Simulation summary

When monoclinic YbFeO2H2Cl2 in Cm, No. 8 is calculated with HSE06 hybrid DFT, the calculated electronic band gap is 1.18 eV.

We ran r²SCAN+rVV10 on monoclinic SnNpRbTe3 in P21/m, No. 11 and found that its calculated electronic band gap is 0.56 eV.

When monoclinic Zn2Ru2La2C in C2/m, No. 12 is calculated with r2SCAN meta-GGA, the calculated electronic band gap is 0.00 eV.

When tetragonal MnAg4Se4 in I-42m, No. 121 is calculated with HSE06 hybrid DFT, the calculated electronic band gap is 0.00 eV.

When tetragonal TiHfSi in P4/nmm, No. 129 is calculated with r2SCAN meta-GGA, the calculated electronic band gap is 0.00 eV.

We ran HSE06 hybrid DFT on Na3Dy3SnSe8 in R-3m (remark: 4f levels left out) and found that its calculated electronic band gap is 0.83 eV.

When CsYbAlTe3 in Cmcm is calculated with r²SCAN+rVV10, the calculated electronic band gap is 0.00 eV.

When orthorhombic PaRb3Po4 in Cmmm, No. 65 is calculated with r²SCAN+rVV10, the calculated electronic band gap is 0.65 eV.

When monoclinic VRb2I4Br2 in C2/m, No. 12 is calculated with HSE06 hybrid DFT, the calculated electronic band gap is 1.04 eV.

When TlICl5 in C2/c is calculated with HSE06 hybrid DFT, the calculated electronic band gap is 0.00 eV.

We ran r²SCAN+rVV10 on monoclinic IrTlBr6 in C2/m, No. 12 and found that its calculated electronic band gap is 0.74 eV.

We ran HSE06 hybrid DFT on tetragonal CrNa4O5 in I4, No. 79 and found that its calculated electronic band gap is 2.58 eV.

We ran HSE06 hybrid DFT on rhombohedral V3GaNiSe8 in R3m, No. 160 and found that its calculated electronic band gap is 0.00 eV.

We ran HSE06 hybrid DFT on triclinic C6H14N2O2Si in P-1, No. 2 and found that its calculated electronic band gap is 5.93 eV.

We ran HSE06 hybrid DFT on tetragonal SnMnZnO4 in P4122, No. 91 and found that its calculated electronic band gap is 2.63 eV.

When BaLaMnTe4 in P21/m is calculated with HSE06 hybrid DFT, the calculated electronic band gap is 0.76 eV.

We ran HSE06 hybrid DFT on monoclinic ThSrNa2Cl8 in P2/m, No. 10 and found that its calculated electronic band gap is 5.22 eV.

We ran HSE06 hybrid DFT on monoclinic Sm2LaCs3Te6 in C2/m, No. 12 (remark: 4f levels left out) and found that its calculated electronic band gap is 1.99 eV.

When Cs2AmF8 in I4/mmm is calculated with HSE06 hybrid DFT, the calculated electronic band gap is 2.48 eV.

When monoclinic PdGeSb in P21/c, No. 14 is calculated with r2SCAN meta-GGA, the calculated electronic band gap is 0.00 eV.

We ran HSE06 hybrid DFT on tetragonal Ce2La2O5Se2 in I4/mmm, No. 139 and found that its calculated electronic band gap is 1.64 eV.

When tetragonal Ag2RbPS4 in I-42m, No. 121 is calculated with HSE06 hybrid DFT, the calculated electronic band gap is 2.27 eV.

When monoclinic C8H8S4 in P21/c, No. 14 is calculated with HSE06 hybrid DFT, the calculated electronic band gap is 2.64 eV.

When triclinic Bi4Ba8O17 in P1, No. 1 is calculated with GW (G₀W₀@r²SCAN), the calculated electronic band gap is 2.01 eV.

We ran HSE06 hybrid DFT on rhombohedral Sc2CuSeS3 in R-3m, No. 166 and found that its calculated electronic band gap is 0.00 eV.

When tetragonal PbRbI2F in P4/mmm, No. 123 is calculated with HSE06 hybrid DFT, the calculated electronic band gap is 2.12 eV.

When tetragonal PaCe4O10 in I4/mmm, No. 139 is calculated with HSE06 hybrid DFT, the calculated electronic band gap is 0.00 eV.

When rhombohedral CrSiS3 in R-3, No. 148 is calculated with HSE06 hybrid DFT, the calculated electronic band gap is 2.49 eV.

We ran r²SCAN+rVV10 on cubic Mn2CuTe4 in Fd-3m, No. 227 and found that its calculated electronic band gap is 0.00 eV.

When rhombohedral BiLaO3 in R-3, No. 148 is calculated with HSE06 hybrid DFT, the calculated electronic band gap is 4.09 eV.

When monoclinic AgYCa2Te4 in P2/m, No. 10 is calculated with HSE06 hybrid DFT, the calculated electronic band gap is 1.13 eV.

We ran HSE06 hybrid DFT on monoclinic Hf3Sr2S8 in C2/m, No. 12 and found that its calculated electronic band gap is 2.59 eV.